PBE+D3(BJ) predicts that MoPtS4 (P-6m2) (+1.6% uniaxial strain along [11-20], other dimensions held) has a density of states within about 0.2 eV of the Fermi energy of 0.519 states/eV per atom, a strain energy E_s of 1.557 meV/atom and an applied uniaxial stress (σ > 0 for tension) of 2.088 GPa. DFT (PBE) predicts that GaAlO3 (#148) ((0001) plane strained biaxially by -0.8%) (remark: without LO-TO splitting) has a top zone-centre optical mode of 696 cm⁻¹.